Simulation summary

B2GP-PLYP-D3(BJ)//ωB97X-D3(BJ) run on gas-phase negative ion formation via e⁻ + HfHCl → HfCl⁻ + H (remark: not checked against measurements) finished: thermodynamic threshold energy at 0 K = 2.42 eV
r2SCAN+rVV10 run on bare Cu(111), reaction MoCl5 → MoCl4* + Cl* at a full inhibitor layer of acetylacetone (enol) (bound by Hacac → C5H7O2* + ½ H2; 2.7 per nm²), less one molecule per cell,, 1.48 nm² cell (remark: an unconfirmed saddle) finished: QTAIM charge of the reacting Mo atom at the transition state = 1.44 e, QTAIM charge of the reacting Cl atom at the transition state = -0.58 e
ωB97M-V//ωB97X-D3(BJ) run on gas-phase DI channel e⁻ + CoCl2(OH2) → 2e⁻ + CoCl(OH2)⁺ + Cl (remark: not checked against measurements) finished: thermodynamic threshold energy at 0 K = 11.32 eV
HSE06 run on h-BN, C at the B position (CB), at the measured lattice, charge 0, spin 1/2, about C3v symmetry, nucleus: N with 1 C at 1.41 Å and 2 B at 1.45 Å, 1.41 Å from the atom with the most spin, mean of 3 alike finished: ¹⁴N Fermi contact hyperfine constant = -4.99 MHz, ¹⁴N dipolar HFCC A_dip (A∥ = A_iso + 2A_dip) = 1.64 MHz, ¹⁴N NQCC = 2.32 MHz, quadrupolar asymmetry parameter ηQ = 0.28, atomic spin population (Voronoi partitioning) = 0.031 electrons, atomic s spin population ρs (PAW sphere) = -0.002 electrons
rev-vdW-DF2 run on subsurface interstitial O under the Al-terminated Al3Ti(110) surface, the most weakly bound atom of an adsorbed layer of 10.0 O atoms/nm² (7 per cell), with the others left on the surface, most stable site up to 2.15 Å deep (remark: the layer reconstructs the surface, and other reconstructions may be lower; metastable, as a structure with another adatom moved lies lower) finished: height of the oxygen atom over the uppermost atoms of the pristine surface = -0.79 Å, distance from the oxygen atom to its nearest aluminum neighbor = 1.87 Å, distance from the oxygen atom to its nearest titanium neighbor = 2.15 Å, d(O–O) to the nearest other atom of the adlayer = 2.71 Å, AIM atomic charge q_O = -1.69 e
harmonic transition-state theory on rev-vdW-DF2 run on reaction Ti(Cp)* → Ti* + (Cp)* on Al-terminated γ-TiAl(110) (remark: this method missed its lab check on barriers) finished: log10(kf/s⁻¹) at 200 °C = -12.8, log10(kf/s⁻¹) at 300 °C = -8.3, log10(kf/s⁻¹) at 400 °C = -5.2, log10 of the reverse rate constant in s⁻¹ at 300 °C, per site at unit coverages = 9.6
r2SCAN+rVV10 run on Al,Ta-codoped polar orthorhombic Hf0.5Zr0.5O2 (Pca2₁) with 12.5% Al and 12.5% Ta on the cation sites, 0 GPa, Hf12Zr12Al4Ta4O64 quasirandom supercell, single configuration finished: mean qB(Al) = 2.60 e, mean qB(Hf) = 2.73 e, mean qB(Zr) = 2.69 e, mean qB(Ta) = 3.03 e, mean qB(O) = -1.37 e
PBEsol ΔSCF on r2SCAN geometries run on 4H-SiC in P63mc, F on C's site next to N on C's site, 4H polytype, charge 0, on the C site with 4 Si at 1.89 Å and the C site with 4 Si at 1.88 to 1.90 Å, atom: N with 3 Si at 1.74 to 1.80 Å and 1 F at 2.25 Å, part of the defect (remark: such values missed their lab check) finished: ΔEB(N 1s) relative to N_C (q = +1) = -2.14 eV
ωB97X-D3(BJ) run on product-side complex on the gas-phase ligand-exchange pathway from SiHCl3 + Al(C2H5)3 to SiHCl2CH2CH3 + Al(C2H5)2Cl, total electron spin 0 finished: Al-Cl bond distance (bond that forms during the reaction) = 2.15 Å, Mayer bond order of the Al–Cl bond formed in the reaction = 0.99
rev-vdW-DF2 run on N(CH3)2-covered Ru/Si-terminated RuSi(110) in the CsCl structure, periodic surface cell of 0.97 square nanometres (remark: the surface itself rearranges) finished: electron work function at a surface coverage of 6.2 nm⁻² = 3.46 eV, average Bader charge per adsorbate at a coverage of 6.2 nm⁻² = -0.70 e
r2SCAN+rVV10 run on fcc Cu(111) / one sheet of 2H-TaS2 / fcc Cu(111) junction, listed from the bottom up, matched at 12:7:12 surface cells, strained by up to 0.4%, each crystal's close-packed rows turned from the last one's by 11° then 11°, the two leads aligned, taking the sheet's zigzag rows (remark: the same calculation in r2SCAN missed its lab check; an idealized interface) finished: work of adhesion (between the 2H-TaS2 and the upper Cu) = 1.54 J/m²
ωB97M-V//r2SCAN+rVV10 run on amorphous HfO2 with 6.7 OH per nm², reaction O-[C3H9Si]* + Hf(NMe2)4 → O-Hf(NMe2)3* + [C3H9Si]NMe2 (Hf(NMe2)4 = tetrakis(dimethylamido)hafnium) at a full inhibitor layer of (diethylamino)trimethylsilane (bound by SiMe3(NEt2) + H* → SiC3H9* + C4H11N; 2.5 per nm²), less one molecule per cell,, 1.19 nm² cell (remark: not checked against measurements; an unconfirmed saddle; one patch of a glass that a learned potential made; other bonds change too) finished: apparent barrier (transition state vs. separated reactants) = 0.20 eV, transition-state energy relative to the adsorbed state = 1.35 eV
LDA run on Sn-doped SrTiO3 perovskite (1 Sn replacing Ti per 8 f.u.), stress-free, space group R3, pseudocubic axes a ≤ b ≤ c (remark: the same calculation in PBEsol on the r2SCAN+rVV10 structure missed its lab check) finished: optical relative permittivity parallel to a = 5.90, ion-clamped dielectric constant along b = 5.90, high-frequency dielectric constant along c = 5.90
scalar-relativistic r2SCAN run on an isolated pair of neutral He and Mg atoms, lowest electronic state found, the interaction energy over the bare nuclei's repulsion (remark: not checked against measurements) finished: Coulomb screening function at an internuclear distance of 2 Å = 0.00416, Coulomb screening function at an internuclear distance of 2.2 Å = 0.00317, Coulomb screening function at an internuclear distance of 2.4 Å = 0.00237, Coulomb screening function at an internuclear distance of 2.6 Å = 0.00173, Coulomb screening function at an internuclear distance of 2.8 Å = 0.00123, Coulomb screening function at an internuclear distance of 3 Å = 0.000864
PBEsol at r2SCAN's lattice run on bixbyite In2O3, H–O complex (H_i–O_i), q = -1, point group C3 finished: d(H···O) from the defect H to the closest acceptor it faces = 2.328 Å, oxygen–hydrogen bond distance in the defect center = 0.981 Å
scalar-relativistic r2SCAN run on two-atom system of uncharged I and Cs in free space, positive sign corresponds to δ+ on Cs, lowest electronic state obtained finished: dipole moment μ at an interatomic distance of 0.8 Å = -0.29 D, dipole moment μ at an interatomic distance of 0.9 Å = 0.54 D, dipole moment μ at an interatomic distance of 1 Å = 0.82 D, dipole moment μ at an interatomic distance of 1.1 Å = 1.36 D, dipole moment μ at an interatomic distance of 1.2 Å = 1.60 D, dipole moment μ at an interatomic distance of 1.3 Å = 1.55 D
r2SCAN ΔSCF on r2SCAN+rVV10 geometries run on bare Rh(111), Cl atom (bonded to S; one of 2 alike) of intact adsorbed SOCl2, coverage 1.01 per nm² (remark: at best metastable, as a reacted form is lower) finished: EB(Cl 2p3/2) (EF = 0, calibrated to one experimental line) = 197.55 eV
r2SCAN+rVV10 run on BuSH adsorbed on bare Co(0001), molecularly adsorbed at 1.19 per nm² (remark: at best metastable, as a reacted form is lower in r2SCAN+rVV10) finished: E_def,surf = 0.11 eV, adsorbate deformation energy = 0.05 eV, E_int between the deformed adsorbate and surface = -1.77 eV, non-local van der Waals contribution to the adsorption energy = -0.53 eV
r2SCAN run on amorphous In-Ga-Zn oxide (In:Ga:Zn = 5:1:3), O atom (bonded to 3 In and 1 Zn; 3.44 Å from the defect) at an O vacancy (charge +2; the missing O was bonded to 1 Ga and 2 Zn; nearest metals Zn at 2.4 Å, Zn at 2.5 Å, Ga at 2.7 Å, In at 2.9 Å and Ga at 3.4 Å) (remark: such values missed their lab check; a learned potential made the glass) finished: ¹⁷O QCC (C_Q) = 2.41 MHz, ηQ = 0.72
PBEsol run on 6-atom silver cluster on an unsupported MoS2 monolayer with one out of 16 upper-layer S atoms missing, putative global minimum, unreacted with the surface (remark: the same calculation in r2SCAN+rVV10 missed its lab check; each separated part has a vacancy of its own) finished: per-atom dissociation energy of the supported cluster into isolated adatoms = -0.47 eV, single-atom removal energy, referenced to an isolated adatom on the surface = -0.35 eV, energy cost of dividing into two surface-bound clusters with 4 and 2 atoms = 0.40 eV, energy cost of dividing into two surface-bound clusters with 3 and 3 atoms = -0.20 eV
optB88-vdW//rev-vdW-DF2 run on Al(N(CH3)2)2Cp adsorbate on the (110) face of NiAl terminated by aluminum and nickel (remark: the same calculation in rev-vdW-DF2 missed its lab check on binding energies) finished: free energy of adsorption with harmonic vibrational contributions at 200 °C and 10 Pa = -0.91 eV, free energy of adsorption with harmonic vibrational contributions at 300 °C and 10 Pa = -0.57 eV, free energy of adsorption with harmonic vibrational contributions at 400 °C and 10 Pa = -0.23 eV
rev-vdW-DF2 run on gaseous SnC3ClH7O in the saturated vapor over solid Sn2(OiPr)2Cl2, molecular solid crystallizing in P21/c, primitive cell containing 2 formula units (remark: this method missed its lab check on differences between like compounds; melting and decomposition are ignored; this method overstates metal-organics' vapor pressures, on average over tenfold; the molecule's bonding changes as it leaves the crystal; this functional's sublimation energies depend on the pseudopotentials) finished: molar fraction at a saturation vapour pressure of 1 Torr = 0.0030
scalar-relativistic CCSD(T) run on two-atom system of uncharged Y and Nb in free space, lowest-energy state found, zero impact parameter, as a function of c.m. collision energy (remark: not checked against measurements; less sure, as one determinant describes the pair poorly) finished: closest-approach distance at 1 eV = 1.851 Å, closest-approach distance at 3 eV = 1.765 Å, closest-approach distance at 10 eV = 1.609 Å
scalar-relativistic Hartree-Fock run on two-atom system of uncharged N and Ge in free space, lowest-lying state found, measured from the free-atom dissociation limit (remark: not checked against measurements) finished: interaction energy at a separation of 1.5 Å = 0.564 eV
RPBE on r2SCAN geometries run on TiRu in Pm-3m, Cu diffusion via vacancies, Ru-substitutional, in a pair with V_Ru, rich limits at Δμi = 0 or zero vacancy formation energy, whichever is reached first, without other compounds (remark: the same calculation in r2SCAN missed its lab check; an upper bound; diffusion in real samples may be far faster) finished: Ea for diffusion, equilibrium cv, Ru-rich = 6.20 eV, Ea for diffusion, equilibrium cv, Ti-rich = 4.72 eV
transition-state theory on r2SCAN+rVV10 run on bare W(110), reaction Et2S → C2H5S* + C2H5* (Et2S = diethyl sulfide), 1.13 nm² cell, gas at 10 Pa (remark: this method missed its lab check on sticking probabilities; with estimated vibrations) finished: log10(r_net / s⁻¹) per site at 150 °C, competing reactions neglected = 4.1, log10(r_net / s⁻¹) per site at 250 °C, competing reactions neglected = 4.4, log10(r_net / s⁻¹) per site at 350 °C, competing reactions neglected = 4.3, log10(r_net / s⁻¹) per site at 450 °C, competing reactions neglected = 4.3
binary-encounter-Bethe (BEB) theory on Hartree-Fock orbitals with an ωB97M-V threshold run on gaseous GeF4, name: germanium tetrafluoride (remark: not checked against measurements; its ionization threshold is unsure) finished: electron-impact TICS at 500 eV = 3.85 Å², electron-impact TICS at 1000 eV = 2.47 Å²
r2SCAN with HSE06 band edges + a polaron self-interaction correction run on C-type Sc2O3, B at the Sc position (BSc), Wyckoff 24d, CN = 6 (O), d_avg = 2.12 Å (remark: such peaks were too low in GaN) finished: vertical emission energy for radiative electron capture by the +1 state = 3.37 eV
r2SCAN run on a-In–Ga–Zn–O with cation ratio In:Ga:Zn = 2:3:1, O atom (bonded to 3 Ga; 3.90 Å from the defect) at an O vacancy (charge +2; the missing O was bonded to 1 In and 2 Ga; nearest metals In at 2.2 Å, Ga at 2.2 Å, Ga at 2.3 Å, In at 3.4 Å and Zn at 3.4 Å) (remark: such values missed their lab check; a learned potential made the glass) finished: ¹⁷O QCC (C_Q) = 5.41 MHz, ηQ = 0.36
ωB97M-V//ωB97X-D3(BJ) run on gaseous Mo(CH3O)(OH)F2 finished: spin multiplicity of the ground state = 3
TASK on r2SCAN geometries run on Si3Ge (P-4m2) at a substitutional Sn doping level of 1.5×10²¹/cm³ (12.5% of Ge positions), chemically ordered alloy, periodic neutral impurities, r2SCAN lattice of the undoped host, spin-orbit coupling neglected (remark: not checked against measurements) finished: EV(doped) − EV(undoped) with the host cores aligned = 0.060 eV, unfolded spectral weight of the valence band maximum = 98 %, Sn character at the top of the valence band = 7.0 %, doping-induced conduction band edge shift (aligned at the host cores) = -0.027 eV, fraction of spectral weight preserved at the conduction band edge = 98 %, fraction of the conduction band edge state on tin = 5.8 %
a mean-field microkinetic model on rev-vdW-DF2 (worse than guessing on published processes) run on thermal ALD of CuAl2 on Al-terminated θ-CuAl2(001) from Cu(dmap)2, then AlH(CH3)2, doses: 10 Pa for 2 s then 100 Pa for 10 s, with 5 s purges, dmap: 1-dimethylamino-2-propoxide (remark: this model missed its lab check; the precursor already loosens a ligand as it lands; the model has no sink for the precursor's carbon, so any that stays limits growth; saturation is unsure, as dense layers rebuild the surface; no growth of CuAl2, with solid Al2O3 favoured; that may be false, as this functional puts deposition too far uphill; the co-reactant alone keeps depositing its own metal) finished: net per-cycle Al growth at 100 °C = 0.00 atoms/nm², net per-cycle Cu growth at 100 °C = 0.00 atoms/nm²